According to DD-r2SCAN, a germanium substitutional adjacent to an oxygen substitutional in cubic diamond (carbon) (charge-state-specific ground-state geometry) has an ε(0/1+) − E$_v$ of 2.29 eV, a rate of change with pressure of E$_T$ − E$_V$ for the (+1/0) level of -3 meV/GPa and a pressure coefficient of the energy separation from the (+1/0) level up to the CBM of 9 meV/GPa.
At the DD-RSH-CAM level, strontium on the carbon site in 3C-carborundum (remark: not converged with the cell's size; a charge may not be stable) shows an ε(2+/3+) − E$_v$ of 1.05 eV and an E$_c$ − ε(2+/3+) of 1.39 eV.
According to DD-r2SCAN, arsenic on the nitrogen site adjacent to a nitrogen vacancy defect in α-gallium mononitride (charge-state-specific ground-state geometry) (remark: its two charges lie on unlike sites or axes; not checked against measurements) has an ε(0/1+) − E$_v$ of 2.89 eV, a rate of change with pressure of E$_T$ − E$_V$ for the (+1/0) level of -9 meV/GPa and a pressure coefficient of the energy separation from the (+1/0) level up to the CBM of 47 meV/GPa.
At the r2SCAN+rVV10 level, substitutional defect C_Te in an unsupported 2H-WTe$_2$ sheet one monolayer thick (remark: such values missed their lab check) shows an ε(1−/0) − E$_v$ of 0.88 eV, an E$_c$ − ε(1−/0) of 0.30 eV, a defect level ε(0/-1) with respect to the vacuum level of -4.00 eV, an ε(2−/1−) − E$_v$ of 1.60 eV, an E$_c$ − ε(2−/1−) of -0.42 eV and a defect level ε(-1/-2) with respect to the vacuum level of -3.28 eV.
At the DD-r2SCAN level, Fe on Ti's site in anatase TiO2 (I41/amd) (in its lowest form at each charge) (remark: not checked against measurements) shows an ε(2−/1−) − E$_v$ of 3.98 eV, a rate of change with pressure of E$_T$ − E$_V$ for the (-1/-2) level of 18 meV/GPa and a pressure coefficient of the energy separation from the (-1/-2) level up to the CBM of -20 meV/GPa.
At the rev-vdW-DF2 level, Fe_W+V_S defect complex in free-standing 2H-WS$_2$ single layer (remark: such values missed their lab check) shows an ε(1−/0) − E$_v$ of 1.48 eV, an E$_c$ − ε(1−/0) of 0.39 eV, a defect level ε(0/-1) with respect to the vacuum level of -4.45 eV, an ε(2−/1−) − E$_v$ of 2.89 eV, an E$_c$ − ε(2−/1−) of -1.02 eV and a defect level ε(-1/-2) with respect to the vacuum level of -3.04 eV.
According to DD-r2SCAN, boron on the magnesium site adjacent to an oxygen vacancy defect in periclase (magnesium monoxide) (charge-state-specific ground-state geometry) (remark: not checked against measurements) has an ε(1+/2+) − E$_v$ of 4.99 eV, a rate of change with pressure of E$_T$ − E$_V$ for the (+2/+1) level of -14 meV/GPa and a pressure coefficient of the energy separation from the (+2/+1) level up to the CBM of 78 meV/GPa.
According to r2SCAN with HSE06 band edges, an aluminum interstitial in tetraboron carbide (Cm, No. 8) (remark: a lower state may be missing; a charge may not be stable; the host's gap may be too narrow) has an ε(1+/2+) − E$_v$ of 1.70 eV and an E$_c$ − ε(1+/2+) of 2.09 eV.
According to r2SCAN with HSE06 band edges, cadmium on the aluminum site in CuAu-ordered AlAs$_2$Ga (P$\bar{4}$m2, No. 115) (chemically ordered alloy) (remark: may be too deep; only probably shallow; this method missed its lab check) has an ε(1−/0) − E$_v$ of 0.12 eV and an E$_c$ − ε(1−/0) of 1.73 eV.
According to DD-r2SCAN, a nitrogen interstitial in β-gallium sesquioxide (total magnetic moment 1 μB for q = 0 and 0 μB for q = -1, metastable configuration at q = 0) has an ε(1−/0) − E$_v$ of 3.31 eV and an E$_c$ − ε(1−/0) of 2.24 eV.
According to r2SCAN+rVV10 with spin–orbit coupling, substitutional defect Ti_Mo in an unsupported 2H-MoSe$_2$ sheet one monolayer thick (remark: such values missed their lab check) has an ε(0/1+) − E$_v$ of -0.24 eV, an E$_c$ − ε(0/1+) of 1.70 eV, a defect level ε(+1/0) with respect to the vacuum level of -5.72 eV, an ε(1−/0) − E$_v$ of 0.55 eV, an E$_c$ − ε(1−/0) of 0.91 eV and a defect level ε(0/-1) with respect to the vacuum level of -4.93 eV.
At the HSE06 level, carbon on the oxygen site adjacent to a lithium interstitial in m-hafnium(IV) oxide (charge-state-specific ground-state geometry) (remark: not checked against measurements) shows an ε(0/1+) − E$_v$ of 2.65 eV, a rate of change with pressure of E$_T$ − E$_V$ for the (+1/0) level of -17 meV/GPa and a pressure coefficient of the energy separation from the (+1/0) level up to the CBM of 17 meV/GPa.
At the G0W0@r2SCAN + r2SCAN+rVV10 relaxation energies level, phosphorus on the molybdenum site in alpha-molybdenum(IV) telluride (remark: not converged with the cell's size; not checked against measurements) shows an ε(1−/0) − E$_v$ of 0.56 eV.
At the DD-RSH-CAM level, titanium on the tin site in tetragonal rutile tin(IV) oxide (remark: less sure for a partly filled d or f shell; the carriers may be the host's own; a charge may not be stable; the host's gap may be too wide; this method missed its lab check) shows an ε(1+/2+) − E$_v$ of 1.01 eV and an E$_c$ − ε(1+/2+) of 3.13 eV.
At the G0W0@r2SCAN + r2SCAN relaxation energies level, copper on the aluminum site in corundum (aluminum(III) oxide) (remark: less sure for a partly filled d or f shell; the host's gap may be too narrow; not converged with the cell's size; not checked against measurements) shows an ε(2−/1−) − E$_v$ of 6.22 eV.
According to rev-vdW-DF2, intralayer interstitial H in free-standing monolayer ZrS$_2$ (1T phase) (remark: a shallow level, mostly set by the cell's size; depends on the cell's size; the same atoms are lower as another defect; one charge is never the lowest in HSE06 (negative U); such values missed their lab check) has an ε(0/1+) − E$_v$ of 0.92 eV, an E$_c$ − ε(0/1+) of 0.22 eV and a defect level ε(+1/0) with respect to the vacuum level of -5.68 eV.
According to DD-r2SCAN, a magnesium substitutional in diamond cubic elemental silicon (Fd$\bar{3}$m, No. 227) (N↑ − N↓ equivalent to 1 μB at q = -1 and 0 μB at q = -2) has an ε(2−/1−) − E$_v$ of 0.78 eV and an E$_c$ − ε(2−/1−) of 0.37 eV.
At the r2SCAN+rVV10 with HSE06 band edges + a hydrogenic model with r2SCAN's band mass level, hydrogen on the oxygen site in alpha-tin(II) oxide (remark: an unsure finite-size correction; this method missed its lab check) shows an ε(0/1+) − E$_v$ of 0.26 eV and an E$_c$ − ε(0/1+) of 0.01 eV.
According to HSE06, phosphorus on the aluminum site in w-aluminium nitride (charge-state-specific ground-state geometry) (remark: not checked against measurements) has an ε(2−/0) − E$_v$ of 4.71 eV, a rate of change with pressure of E$_T$ − E$_V$ for the (0/-2) level of 24 meV/GPa and a pressure coefficient of the energy separation from the (0/-2) level up to the CBM of 19 meV/GPa.
According to HSE06, a ruthenium interstitial in AsGeSe (Pnna, No. 52) (remark: a lower state may be missing; less sure for a partly filled d or f shell; a charge may not be stable; this method missed its lab check) has an ε(1+/2+) − E$_v$ of 0.71 eV, an E$_c$ − ε(1+/2+) of 1.60 eV, an ε(0/1+) − E$_v$ of 0.89 eV and an E$_c$ − ε(0/1+) of 1.42 eV.
At the HSE06 on r2SCAN geometries level, an extra Al atom in amorphous Y2Si2O7 (mean over cells' lowest sites) (remark: not checked against measurements; a learned potential made the glass; a charge between them is left out, as it didn't stay on the guest) shows an ε(1+/3+) − E$_v$ of 4.32 eV.
According to HSE06, a copper interstitial in α-quartz silicon(IV) oxide (P3$_2$21, No. 154) (remark: a lower state may be missing; less sure for a partly filled d or f shell; the host's gap may be too narrow; this method missed its lab check) has an ε(1+/2+) − E$_v$ of 1.46 eV, an E$_c$ − ε(1+/2+) of 6.36 eV, an ε(1−/1+) − E$_v$ of 6.16 eV and an E$_c$ − ε(1−/1+) of 1.66 eV.
According to r2SCAN+rVV10 with spin–orbit coupling, the Se vacancy (V_Se) in a free-standing puckered SnSe monolayer (remark: such values missed their lab check) has an ε(0/1+) − E$_v$ of 0.31 eV, an E$_c$ − ε(0/1+) of 0.99 eV and a defect level ε(+1/0) with respect to the vacuum level of -4.34 eV.
At the r2SCAN level, substitutional N at the O site in a-InGaZnO with In:Ga:Zn = 3:1:1 (on a threefold-coordinated O site with In neighbors at 2.09, 2.12 and 2.15 Å in the pristine host) (remark: a learned potential made the glass; not checked against measurements, and a related check on crystals missed; one site in one model) shows an ε(1−/1+) − E$_v$ of 0.97 eV.
According to r2SCAN, phosphorus on the silicon site in zircon-type hafnium(IV) silicate (N↑ − N↓ equivalent to 0 μB at q = +1 and 1 μB at q = 0) (remark: one charge is never the lowest (negative U); this method missed its lab check) has an ε(0/1+) − E$_v$ of 5.70 eV and an E$_c$ − ε(0/1+) of 0.29 eV.
At the HSE06 level, Si on Zr's site in monoclinic ZrO2 (P21/c) (net spin 1 μB at charge +1 and 0 μB at charge 0, in a metastable form at charge 0) (remark: it has rearranged away from the named sites) shows an ε(0/1+) − E$_v$ of 1.04 eV and an E$_c$ − ε(0/1+) of 4.25 eV.
At the r2SCAN level, rhenium on the silicon site in zinc blende GeSi (ordered compound, not a random alloy, M$_{tot}$(q = 0) = 1 μB, M$_{tot}$(q = -1) = 0 μB) (remark: this method missed its lab check) shows an ε(1−/0) − E$_v$ of 0.24 eV and an E$_c$ − ε(1−/0) of 0.54 eV.
According to HSE06, chlorine substituting for selenium in a free-standing 2H Janus WSSe single layer (remark: such values missed their lab check) has an ε(0/1+) − E$_v$ of 1.39 eV, an E$_c$ − ε(0/1+) of 0.85 eV and a defect level ε(+1/0) with respect to the vacuum level of -4.42 eV.
According to DD-r2SCAN, vanadium on the silicon site in beta-trisilicon tetranitride (N↑ − N↓ equivalent to 2 μB at q = -1 and 3 μB at q = -2) has an ε(2−/1−) − E$_v$ of 5.58 eV and an E$_c$ − ε(2−/1−) of 1.37 eV.
At the r2SCAN level, an oxygen vacancy defect in hafnium zirconate (Pc, No. 7) (O position, neighbour shell 2 Hf + 2 Zr averaging 2.19 Å, spin moment 1 μB at q = -1, 0 μB at q = -2) (remark: one charge would lose its carrier to a band; this method missed its lab check) shows an ε(2−/1−) − E$_v$ of 4.48 eV and an E$_c$ − ε(2−/1−) of -0.01 eV.
At the HSE06 on r2SCAN geometries level, amorphous HfSiO$_4$ with one added Cu atom (ensemble mean over amorphous models, lowest-energy site in each) (remark: not checked against measurements; a learned potential made the glass; a charge between them is left out, as it didn't stay on the guest) shows an ε(1−/1+) − E$_v$ of 4.57 eV.
At the r2SCAN level, cobalt on the gallium site in indium gallium zinc oxide (P2/m, No. 10) (ordered cations, spin moment of 4 μB in the 0 charge state and 3 μB in the -1 charge state) (remark: this method missed its lab check) shows an ε(1−/0) − E$_v$ of 1.55 eV and an E$_c$ − ε(1−/0) of 0.24 eV.